Task: estimate the DFT-r2SCAN result for beryllium diffusing interstitially in B$_2$Hf (space group #191) (remark: not checked against measurements; may not be converged with the cell's size).
Answer: solution energy at the highest saddle point, relative to bulk Be 7.98 eV